Within r2SCAN on HSE06 geometries, interstitial H next to a Mg dopant on a B site in cubic BN (charge +1, spin 1/2, about Cs symmetry, nucleus: B with 4 N at 1.52 to 1.57 Å, 1.52 Å from the atom with the most spin) (remark: probably depends on the cell's size; in a test radical the isotropic part was over 25% off the all-electron value) is found to have an isotropic ¹¹B hyperfine coupling a of -12.4 MHz and an axial ¹¹B hyperfine coupling b (A∥ = a + 2b) of -0.79 MHz.